DFT results

compound	symmetry	system	method	remark	result
Si3Ti2	Fmmm, No. 69	arsenic dopant on a silicon site (As_Si) (site 1 of 2), sublattice concentration 1/18	PBEsol	-	density of states N(E) averaged over approximately E_F ± 0.4 eV 0.372 states/eV per atom
Ba2SnPbOs2O12	C2	-	r2SCAN	-	density of states N(E) averaged over approximately E_F ± 0.4 eV 0.302 states/eV per atom; alloy formation enthalpy from the P312 parent compounds BaPbOsO6 and BaSnOsO6 -11.50 meV/atom
O6Ta3W	R3, No. 146	molybdenum dopant on a tantalum site (Mo_Ta) (site 3 of 3), sublattice concentration 1/12	mBEEF	doubtful: the cells may differ in a second way, such as a distortion that only some of them made, so their differences needn't come from the stated change	density of states N(E) averaged over approximately E_F ± 0.4 eV 0.327 states/eV per atom
GaMnMoN	P-3m1, No. 164	neutral manganese antisite on the gallium site (Mn_Ga), cell size N_atoms = 32	LDA	-	density of states N(E) averaged over approximately E_F ± 0.4 eV 0.642 states/eV per atom; spin polarization near the Fermi level -23.49 %; M_tot per cell 18.21 μB; largest atomic spin magnetic moment 3.495 μB
AgAl3Ni	I4mm, No. 107	indium dopant on an aluminum site (In_Al) (next to 4 Ag and 8 Al), sublattice concentration 1/15	LDA	-	density of states N(E) averaged over approximately E_F ± 0.4 eV 0.415 states/eV per atom
CaCu2O3	Pmmn, No. 59	-	r2SCAN	-	density of states N(E) averaged over approximately E_F ± 0.4 eV 0.300 states/eV per atom
IrPt3Sb8	R-3, No. 148	-	LDA	doubtful	density of states N(E) averaged over approximately E_F ± 0.4 eV 0.413 states/eV per atom
Ca5Ga2Mg	Fmmm, No. 69	-	LDA	-	density of states N(E) averaged over approximately E_F ± 0.4 eV 0.938 states/eV per atom
4H-NbSe2	P-6m2	Te substituting for Se (site 3 of 4), 1 in 24	rev-vdW-DF2	-	density of states N(E) averaged over approximately E_F ± 0.4 eV 0.751 states/eV per atom
CN4NbW4	P3m1, No. 156	arsenic dopant on a nitrogen site (As_N) (site 2 of 4), sublattice concentration 1/16	HSE06	-	density of states N(E) averaged over approximately E_F ± 0.4 eV 0.213 states/eV per atom
Ge2PdRhSr	I-4m2, No. 119	neutral germanium antisite on the palladium site (Ge_Pd), cell size N_atoms = 25	r2SCAN	-	density of states N(E) averaged over approximately E_F ± 0.4 eV 0.507 states/eV per atom
Pt6ScZn	P4/mmm, No. 123	silver dopant on a zinc site (Ag_Zn), sublattice concentration 1/4	BEEF-vdW	-	density of states N(E) averaged over approximately E_F ± 0.4 eV 0.804 states/eV per atom
FeIn2Y6	P-62m, No. 189	neutral vacancy on the yttrium sublattice (V_Y) (14-fold site), cell size N_atoms = 27	HISS	-	density of states N(E) averaged over approximately E_F ± 0.4 eV 0.563 states/eV per atom; spin polarization near the Fermi level 10.59 %; M_tot per cell 5.699 μB; largest atomic spin magnetic moment 2.794 μB
C3N3Nb2Zr4	C2/m, No. 12	neutral carbon antisite on the nitrogen site (C_N) (site 1 of 2), cell size N_atoms = 36	r2SCAN+rVV10	-	density of states N(E) averaged over approximately E_F ± 0.4 eV 0.261 states/eV per atom
Cu3Nb12Pb	Fm-3, No. 202	-	r2SCAN	-	density of states N(E) averaged over approximately E_F ± 0.4 eV 1.194 states/eV per atom; alloy formation enthalpy from the Pm-3n parent compounds Nb3Cu and Nb3Pb 34.59 meV/atom
Ir5PtW2	Amm2, No. 38	-	PBEsol	-	density of states N(E) averaged over approximately E_F ± 0.4 eV 0.656 states/eV per atom
Mg4Pt2Y	P42/mnm, No. 136	-	HLE17	-	density of states N(E) averaged over approximately E_F ± 0.4 eV 0.542 states/eV per atom
Ga8N3As4Sb	P3m1	Si substituting for As (site 2 of 4), 25% Si	LDA	-	density of states N(E) averaged over approximately E_F ± 0.4 eV 0.171 states/eV per atom
MoRuTaV	P4mm, No. 99	tungsten dopant on a molybdenum site (W_Mo), sublattice concentration 1/8	SOGGA	-	density of states N(E) averaged over approximately E_F ± 0.4 eV 0.627 states/eV per atom
Mg3YZn3	P63/m, No. 176	-	PBEsol	-	density of states N(E) averaged over approximately E_F ± 0.4 eV 0.395 states/eV per atom
Sc5Si3	P63/mcm	neutral Sc vacancy (15-fold site), 32-atom cell	MS2	-	density of states N(E) averaged over approximately E_F ± 0.4 eV 0.649 states/eV per atom
ScTi3In3	P63/m	-	PBEsol	-	density of states N(E) averaged over approximately E_F ± 0.4 eV 1.023 states/eV per atom
MoNTa	P4/nmm, No. 129	lithium dopant on a molybdenum site (Li_Mo), 25% Li doping	HSE06	-	density of states N(E) averaged over approximately E_F ± 0.4 eV 0.291 states/eV per atom
ordered Hf1.5Ti1.5CN2	P3m1, No. 156	zirconium dopant on a hafnium site (Zr_Hf) (site 3 of 3), sublattice concentration 1/12	r2SCAN	-	density of states N(E) averaged over approximately E_F ± 0.4 eV 0.313 states/eV per atom